Calculated properties

1. Cu₄MgSr [No. 216]: r²SCAN interband contribution to ε_2 at 3 eV 6.6, interband contribution to ε_2 at 5 eV 3.5
2. Ag₂Cl₈CuPu [No. 2]: r2SCAN+U+rVV10 EFG tensor eigenvalue V_zz for Ag -3.16 ×10²¹ V/m², asymmetry parameter η of the Ag EFG tensor 0.81, EFG tensor eigenvalue V_zz for Cu -12.4 ×10²¹ V/m², asymmetry parameter η of the Cu EFG tensor 0.33, Cu quadrupolar coupling constant C_Q (absolute value) 66.2 MHz, frequency of the uppermost Cu NQR line 33.7 MHz
3. Li2CaPaS4 [I-4m2]: r²SCAN Pa-site μ_spin magnitude (incl. SOC) 0.79 Bohr magnetons, net spin moment with SOC 0.92 μB per formula unit
4. NdMn2Ge2 [I4/mmm]: r²SCAN Nd 5d PDOS at E_F (states/eV/Nd atom) 0.68, Mn 3d PDOS at E_F (states/eV/Mn atom) 0.49, Ge 4s PDOS at E_F (states/eV/Ge atom) 0.028, Ge 4p PDOS at E_F (states/eV/Ge atom) 0.18
5. I₂O₇Ti [No. 36]: r2SCAN+rVV10 calculated direct gap E_g^dir 2.86 eV, calculated E_gap with SO coupling 2.77 eV
6. CoFeRuV [No. 47]: r²SCAN wavelength of the reflectance dip 480 nm, reflectivity at the dip 57 %
7. Y3MgRh2 [P4/mmm]: r²SCAN bare conduction-electron plasma energy E_p 4.36 eV, lowest principal unscreened plasma frequency 3.65 eV, lowest bulk plasmon energy 11.22 eV, Q_LSP (−ε′/ε″) at 633 nm 0.27, fraction of incident sunlight absorbed by an opaque specimen 41 %, visible light transmittance of a 10 nm film 41 %
8. C₂Hf₄InP [No. 187]: r²SCAN C 2p-band center vs. E_F (occupied states) -3.40 eV, electron occupation of the 3p subshell per phosphorus atom 3.8, P 3p-band center vs. E_F (occupied states) -3.15 eV
9. Hf₂LiNa₃Se₆ [No. 12]: HSE calculated direct gap E_g^dir 2.45 eV, calculated E_gap with SO coupling 2.07 eV, calculated smallest direct gap including spin–orbit coupling (SOC) 2.42 eV
10. AlCaRh [No. 62]: r²SCAN ρ × λ (worst axis) 17.2 ×10⁻¹⁶ Ω m²
11. CaCl₂·H₂O [No. 62]: r2SCAN+rVV10 electron effective mass m_e* along the b direction 0.54 mₑ, electron m* (∥ c) 1.2 mₑ, effective mass of electrons along the crystallographic a axis 1.4 mₑ
12. HfN₅Sc₅ [No. 12]: r²SCAN single-crystal elastic constant C44 147 GPa, single-crystal elastic constant C55 138 GPa, single-crystal elastic constant C66 148 GPa, single-crystal elastic constant C15 3.3 GPa, single-crystal elastic constant C25 0.2 GPa, single-crystal elastic constant C35 -2.7 GPa